DFT results

β-Si3N4(0001) with 6.0 NH2/nm² and 6.0 NH/nm², band of the wag of CH2 bonded to C and Si (mixed with the bend of NH bonded to two Si; one mode per cell) at the reacting site after the step N-H* + Si(nPr)(OMe)3 → N-Si(nPr)(OMe)2* + MeOH, 1.5 nm² cell; GGA-PBEsol (remark: not checked against measurements; the product may have lower forms; rough, from few k-points); infrared intensity (per cell, summed over both in-plane directions) 62 km/mol
dimerized Si(100)-(2×1) slab with one Si–NH2 and one Si–H bond per dimer (all Si–NH2 on the same side of the row), band of the antisymmetric C-H stretch of CH3 bonded to N (the higher in wavenumber of 2 such; 3 modes per cell) at the reacting site after the step N-H* + Hf(NEtMe)4 → N-Hf(NEtMe)3* + HNEtMe, 1.2 nm² cell; rev-vdW-DF2 (remark: not checked against measurements; the product may have lower forms); infrared intensity (per cell, field normal to the surface) 5.5 km/mol
α-cristobalite SiO2(101) surface with 4.9 single silanol groups per nm², band of the O-H stretch of hydrogen-bonded OH bonded to Si (one mode per cell) at the reacting site before the step Hf-O-H* + Ti(OMe)4 → Hf-O-Ti(OMe)3* + MeOH (earlier: HfCl4 binds at O-H and loses Cl as HCl, then H2O replaces the grafted group's Cl with OH, releasing HCl (three times)), 1.6 nm² cell; r2SCAN+rVV10 (remark: not checked against measurements); infrared intensity (per cell, field normal to the surface) 250 km/mol